With LAK on r2SCAN geometries, we obtain for an In atom (bonded to 6 O; 3.60 Å from the defect) at an O vacancy (charge 0; the missing O was bonded to 2 In and 1 Zn; nearest metals In at 1.5 Å, In at 1.9 Å, Zn at 2.1 Å, Zn at 3.6 Å and In at 3.6 Å) in amorphous In-Zn-O with In:Zn = 2:1 (remark: such values missed their lab check, which had only other elements; a learned potential made the glass; includes a lasting rearrangement of the glass) a C_Q(¹¹⁵In) of 169 MHz.

With PBE0-D3(BJ) on r2SCAN+rVV10 geometries, we obtain for one Ar atom in amorphous SnO₂ network (at one cell's bottleneck, in a ring of 5 Sn and 5 O atoms, centred 1.1 Å from the nearest atom of the undisturbed glass, closest contact Ar to O 2.54 Å) (remark: not checked against measurements; a learned potential made the glass; bonds of the glass change; a lower path may be missing) an activation energy for permeation, from the gas phase to the top of the easiest path through the glass of 5.20 eV and an energy barrier for diffusion along the easiest path through the glass (highest point minus lowest-energy site) of 3.49 eV.

With a mean-field microkinetic model on rev-vdW-DF2 (worse than guessing on published processes), we obtain for thermal ALD of Rh on Rh(100) from Rh(hfac)(CO)2, then O3 (doses: 10 Pa for 2 s then 100 Pa for 10 s, with 5 s purges, hfac: hexafluoroacetylacetonate) (remark: this model missed its lab check; depends on steps whose barriers are unknown; the model has no sink for the precursor's carbon, so any that stays limits growth; saturation is unsure, as dense layers rebuild the surface; no growth of Rh; that may be false, as this functional puts deposition too far uphill) a net Rh growth per cycle at 300 °C of 0.14 atoms/nm² and a net Rh growth per cycle at 400 °C of 0.00 atoms/nm².

Calculations on La on Hf's site next to Ta on Hf's site in monoclinic HfO2 (P21/c) (in its lowest form at each charge) with DFT (r2SCAN) (remark: the supercell may bias an open shell's anisotropy; not checked against measurements) yield a slope of defect formation energy vs. (001) biaxial tensile strain, charge state +1, Fermi level at VBM of -149 meV/% and a strain derivative of the defect formation energy under uniaxial tension along [100], charge state +1, Fermi level at the VBM of 4 meV/%.

Calculations on vacancy-containing SrZrO₃ perovskite (1 Zr-site and 2 O-site vacancies in 8 formula units) (lowest-energy config. found, stress = 0, SG P1, pseudocubic a ≤ b ≤ c) with r2SCAN+rVV10 (remark: not checked against measurements; the perovskite cell is partly reconstructed; an anion lies between two sites, so this means little; includes local shifts around the defects) yield a polar displacement parallel to a averaged over zirconium sites of 0.048 Å, an average polar shift of Zr in the b direction of 0.305 Å, an average polar shift of Zr in the c direction of 0.082 Å and a polarization P from ionic displacements and formal charges of 52.1 μC/cm².

Calculations on the reaction Si-O + NH3 → Si-NH2 + H-O of one molecule with one Si-O bond in SiO₂ (amorphous, densified) (scission of a representative 1.62 Å bond, with 4 O around the attacked silicon and 2 Si subtending 137° at the leaving oxygen) with r2SCAN on r2SCAN+rVV10 geometries (remark: the same calculation in r2SCAN+rVV10 missed its lab check on reaction energies; the glass is a bond-switching model; other bonds change too; the attacked bond doesn't fully break) yield a net reaction energy E_rxn (reference: molecule in vacuum and empty glass matrix, negative values favorable) of 1.72 eV.

Calculations on an O atom (neighbours Ga at 1.85 Å (which has 4 O), Ga at 2.04 Å (5 O), Ga at 2.19 Å (5 O), In at 2.19 Å (7 O)) in InGaZnO₄ quenched into the amorphous state at 3 K ps⁻¹ (defect-free, melt-quenched sample 7, broadened by 1 eV, energy scale aligned to the experimental peak of ZnO) with r2SCAN with a full core hole (remark: not checked against measurements; a learned potential made the glass) yield an absolute height of the 1st of 3 peaks in the oxygen K-edge absorption spectrum of 1.11 Mb, a peak absorption cross section at the oxygen K edge (2nd peak out of 3) of 0.85 Mb and an O K-edge XAS peak height (absolute cross section, 3rd of 3 peaks) of 0.38 Mb.

Calculations on the reaction O-H* + ZnEt2 → O-ZnEt* + C2H6 (first ligand exchange) on Ge(100)-2×1 covered by OH and H (one each per dimer), same-side OH arrangement along the dimer row (1.28 nm² surface cell) with r2SCAN+rVV10 (remark: not checked against measurements) yield an E_ads before reaction (negative = bound) of -0.83 eV, an energy of reaction between isolated reactants and isolated products of -1.47 eV, a ΔE_rxn from the separated reactants to the adsorbed products, prior to desorption of -1.66 eV and a desorption energy of the volatile product of 0.20 eV.

With LAK on r2SCAN geometries, we obtain for an O atom (bonded to 4 Zn; 3.03 Å from the defect) at an O vacancy with one H 2.2 Å away (charge -1; as H on metal; the missing O was bonded to 4 Zn; the metals nearest to the vacant site are Zn at 1.6 Å, Zn at 1.6 Å, Zn at 1.9 Å, Zn at 2.3 Å and Zn at 3.4 Å) in amorphous In-Zn oxide (In:Zn = 1:5) (remark: such values missed their lab check; a learned potential made the glass; it may ionize in a larger cell; metals trap two of the electrons, and in HSE06 such forms are almost never as stable as charge +1) a ¹⁷O QCC (C_Q) of -3.13 MHz.

With ωB97X-D3(BJ), we obtain for the product complex of the gas-phase reaction Ru(dmpd)2 + SiH(NH2)3 → RuH(dmpd) + Si(NH2)3(CH(C(CH2)(CH3))2) (singlet; second reactant: a molecular model of a hydride on nitride; surface modeled: silicon nitride; dmpd: 2,4-dimethylpentadienyl) an entropy minus the summed entropies of the isolated reactants, all at 1 bar and 298 K of -195.6 J/(mol K), a ruthenium–nitrogen interatomic distance for the additional bond joining the reactants of 2.17 Å, a Mayer bond order of the extra ruthenium–nitrogen bond connecting the two reactant fragments of 0.40 and a q_Hirshfeld (first reactant fragment) of -0.14 e.

Calculations on a C atom (bonded to H and 2 C, and to 2 Mo of the surface; one of 3 alike) of intact adsorbed HfCp(NMe2)3 on pristine molybdenum (110) substrate (adsorbed at a surface density of 0.89 × 10¹⁴ per cm²) with r2SCAN+rVV10 (remark: partly dissociated, with a bond stretched by over 18%) yield a C-H bond distance of 1.09 Å, a min. C-C bond distance of 1.48 Å, a longest C-C bond distance of 1.51 Å, a shortest C–Mo_surf bond distance of 2.30 Å, a longest adsorbate–surface C–Mo bond of 2.54 Å and a vertical distance above the highest heavy atom of the adsorbate-free surface of 2.0 Å.

With rev-vdW-DF2, we obtain for one Sb atom adsorbed on the bare (0001) surface of α-Al₂O₃ (remark: the same calculation in r2SCAN+rVV10 missed its lab check on barriers) a lowest-barrier direction's hop activation energy of 0.499 eV.

Calculations on rock-salt GaN co-doped with 2.08 at.% Li and 4.17 at.% Si (cation basis) (zero stress, one Ga₄₅Si₂LiN₄₈ special quasirandom structure (SQS)) with DFT-LDA (remark: the same calculation in HSE06 missed its lab check) yield a calculated bandgap energy (counting any defect levels) of 0.59 eV.

Calculations on As on Si's site next to Be on Si's site in 4H-SiC (P63mc) (4H polytype, charge 0, spin 1/2, on the hexagonal site of Si and the quasi-cubic site of Si, about C1 symmetry) with r2SCAN on HSE06 geometries yield a summed spin population Σρ(As) of 0.00 electrons, a summed spin population Σρ(Be) of 0.05 electrons, a summed spin population Σρ(C) of 0.91 electrons and a summed spin population Σρ(Si) of 0.03 electrons.

Calculations on an ordered monolayer of the phosphonic acid C6H6F9O3P (R-PO(OH)2 → RPO3H* + H*, R = 1H,1H,2H,2H-perfluorohexyl, H* on a surface anion) on unfunctionalized AlN(10-10) (surface density 2.59 molecules per nm², 2 in each cell) with optB88-vdW on rev-vdW-DF2 geometries (remark: this kind of calculation missed its lab check; such changes were mostly too negative; protons moved, so the layer isn't quite the equation's product) yield a ΔWF upon coating (vacuum-level offset, band bending not included) of 2.20 eV.

With TASK on r2SCAN+rVV10 geometries, we obtain for a ferroelectric Pca2_1 ZrO₂(001) film sandwiched between W(110) electrodes under short-circuit conditions (8 cation planes thick, bcc W strained to fit the film, abrupt single-domain model, polarization counted from cubic fluorite, with 1/2 O removed for each outermost cation at its top interface, polarized away from the top interface) (remark: the same calculation in HSE06 missed its lab check) a φBn at the interface where P points from the electrode into the film of 1.66 eV, an n-type Schottky barrier with polarisation pointing towards the interface of 2.23 eV, a hole barrier Φh at the interface with negative bound polarization charge of 3.46 eV and a Φp (P pointing toward the interface) of 2.89 eV.

With RPBE on r2SCAN geometries, we obtain for Zn migration by the vacancy mechanism in ZrB2 (P6/mmm) (on Zr's site, paired with a vacancy of Zr) (remark: not checked against measurements; may not be converged with the cell's size) an Eb(solute–vacancy), with Eb > 0 for attraction of -0.15 eV.

With r2SCAN+rVV10, we obtain for AlN, layered hexagonal, buckling suppressed by constraint, cation-site dopants B (12.5%) and Gd (12.5%) (zero stress, one Al₃₆B₆Gd₆N₄₈ special quasirandom structure (SQS)) (remark: not checked against measurements) an energy difference from the wurtzite phase, E − E_wurtzite of 292.8 meV per formula unit.

Calculations on LiTaO3 (R3c) (LiNbO3-type structure, in biaxial tension in (11-20), equal strains in the plane, free along its normal) with RPBE (remark: not checked against measurements; the structure may change to another form before the highest stress; in r2SCAN an instability sets in before the peak) yield a biaxial σ_ideal (true stress, first peak) of 11.3 GPa and a nominal equibiaxial strain at the stress maximum of 12.9 %.

Calculations on a Ga atom (with a share of the trapped electrons; neighbours O at 1.91, 2.01, 2.01, 2.09 and 2.13 Å; nearest metal Ga at 2.73 Å; 1.72 Å from the defect) at an O vacancy (charge 0; the missing O was bonded to 4 Ga; nearest metals Ga at 1.2 Å, Ga at 1.7 Å, Ga at 2.2 Å, Ga at 2.5 Å and Ga at 3.5 Å) in amorphous Ga2O3 with DFT (r2SCAN) (remark: not checked against measurements; a learned potential made the glass; with the core hole its sign may differ) yield an initial-state Ga 1s core-level binding energy shift relative to the Ga average in the defect-free film of -0.04 eV and a Ga 1s binding energy shift in the initial-state approximation, relative to the same atom without the defect of 0.28 eV.

Calculations on Hf on Si's site near the interface of monoclinic HfO2(001) on amorphous SiO2 (1.6 Å from interface 2 in a-SiO₂, coordinated by 4 O) with hybrid DFT (HSE06) (remark: one site in one model; shallow levels aren't counted; includes a wider rearrangement of the stack) yield a q_stable at EF = E_VBM of monoclinic HfO₂ of 0.00 e and a lowest-energy charge state with EF at the CBM of monoclinic HfO₂ of -1 e.

With r2SCAN with a full core hole, we obtain for an O atom (neighbours Ga at 1.88 Å (which has 4 O), Zn at 1.97 Å (4 O), Zn at 2.01 Å (3 O), Zn at 2.03 Å (4 O); 3.19 Å from the defect) at an O vacancy (charge +2; the missing O was bonded to 2 Ga and 1 Zn; nearest metals Zn at 2.3 Å, Ga at 2.9 Å, Ga at 2.9 Å, Zn at 3.0 Å and Zn at 3.2 Å) in amorphous Ga-Zn-O with Ga:Zn = 1:5 (1 eV smearing, energy calibration from the experimental ZnO peak position) (remark: such values missed their lab check; a learned potential made the glass; includes a lasting rearrangement of the glass) a rising-edge energy at 0.25 Mb in the O K-edge absorption spectrum of 532.40 eV, a centroid energy of the O K-edge absorption spectrum between 528 and 548 eV of 538.74 eV, a X-ray absorption peak energy Ep (O K edge, 1st of 3 peaks) of 534.0 eV, an O K-edge absorption peak energy (2nd of 3 peaks) of 538.3 eV and an oxygen K-edge NEXAFS peak position (3rd peak out of 3) of 540.7 eV.

With DFT (r2SCAN), we obtain for the Ni₂Si (001) surface (Pnma) (Co₂Si-type, lattice axes b < a < c, slab thickness 21.0 Å, relaxed 1×1, cut between layers separated by 0.63 Å, Ni outermost on each side, surface Ni atom) an outward displacement from the ideal bulk position of -0.16 Å, a lateral atomic relaxation from the bulk-truncated position of 0.03 Å, a net Bader charge of -0.38 e and a shortest nickel-silicon distance of 2.223 Å.

With RPBE on r2SCAN geometries, we obtain for the recoil ejection of Si from the surface of Cl-passivated 2×1 Si(100) surface with each dimer atom capped by a single Cl (0 K, 1.18 nm² cell, Si kicked outward along the normal, 4 Si-Si bonds to the surface, 3.15 Å below the topmost atom) (remark: the same calculation in r2SCAN missed its lab check on differences between elements' cohesive energies) an unrelaxed removal energy of neutral Si (all atoms fixed) of 8.11 eV.

Calculations on a Ga atom (neighbours O at 1.79, 1.83, 1.86 and 1.90 Å; nearest metal Ga at 2.92 Å; 2.4 Å from the defect) at interstitial H (charge +1; as a hydroxyl; nearest metals Ga at 2.4 Å, Ga at 2.4 Å, Ga at 3.0 Å, Ga at 3.1 Å and In at 3.4 Å) in amorphous In-Ga-O with In:Ga = 1:2 with DFT (r2SCAN) (remark: such values missed their lab check; a learned potential made the glass) yield a ⁷¹Ga quadrupolar coupling constant C_Q of -16.0 MHz and an EFG tensor asymmetry of 0.38.

Calculations on N on O's site near the interface of amorphous HfO2 on amorphous InGaZn4O7 (2.7 Å into the amorphous InGaZn4O7 from interface 1) with TASK (remark: one site in one model; a metastable level in HSE06; the glass itself may hold the carrier; includes a wider rearrangement of the stack; an unsure charge correction; its depth differs with its charge; the same calculation in HSE06 missed its lab check) yield a (+4/+3) charge transition level above the a-InGaZn₄O₇ VBM of 1.35 eV and a (+3/+2) charge transition level above the a-InGaZn₄O₇ VBM of 1.35 eV.

Calculations on osmium impurity atoms dissolved in Re (P6₃/mmc) with RPBE on r2SCAN geometries (remark: the same calculation in r2SCAN missed its lab check on differences between solutes) yield an equilibrium vacancy-mechanism diffusion activation energy Q, measured from its lowest-energy site of 5.21 eV.

With r2SCAN+rVV10, we obtain for an isolated slab with 6 metal-atom layers built from bulk P42/nmc Hf₀.₅Zr₀.₅O₂ in the (101) orientation (indexed on a 3.6 × 3.6 × 5.2 Å cell, Hf and Zr in alternate planes, with 2 H2O taken up on each face, doped with 2 N for O and 1 O vacancy per 45 Å² cell, dopants in the middle layers) (remark: not checked against measurements; sensitive to the arrangement of H; the k-mesh can miss a band edge) an IP at the higher-vacuum-level face (pre-doping) of 5.97 eV, an ionization energy of the face with the lower pre-doping vacuum level of 6.29 eV, an EA at the face with the higher vacuum level prior to doping of 2.47 eV, a χ at the face whose vacuum level was lower before doping of 2.79 eV and a calculated bandgap energy (counting any surface states) of 3.50 eV.

With DFT (r2SCAN), we obtain for Fe on Al's site in RhAl (Pm-3m) a Fe Bader charge of 0.68 e, a magnetic moment on the Fe atom of 3.27 Bohr magnetons, a relaxation volume of 0.3 Å³, a shortest iron-rhodium distance of 2.59 Å and a shortest iron-aluminum distance of 2.96 Å.

Calculations on randomly distributed substitutional Mo on W sites in W (Im-3m) (12.0 defects per 100 lattice sites) with DFT (PBEsol) yield a root mean square deviation (RMSD) of atomic positions from the lattice sites of 0.00 Å and an ε_max, largest principal strain against the volume-matched perfect crystal, in any cell, ±2 pp of 0.1 %.

With DFT (r2SCAN), we obtain for a freestanding 1.27 nm thick membrane with (10-10) surface orientation, made of Ti (P6₃/mmc) (10-atomic-layer slab, Ti-terminated on both sides with an unrelaxed first interlayer spacing of 0.85 Å) (remark: magnetic here, unlike the bulk, perhaps spuriously) a relaxed interlayer distance between layers 1 and 2 from the top of 0.804 Å, a relaxed interlayer distance between layers 2 and 3 from the top of 1.619 Å and a relaxed interlayer distance between layers 3 and 4 from the top of 0.868 Å.

Calculations on CH₂CCHCCH adsorbed on the Al/Ir-terminated (110) surface of IrAl precovered with Al at 11.7 nm⁻² (surface cell area 1.02 nm²) with optB88-vdW//rev-vdW-DF2 (remark: the same calculation in rev-vdW-DF2 missed its lab check on clean surfaces; the surface itself rearranges; an adsorbed state may be short-lived) yield an adsorbate binding energy (negative = attractive) of -4.02 eV and an adsorption energy penalty vs. the clean surface (positive = weaker binding) of -0.63 eV.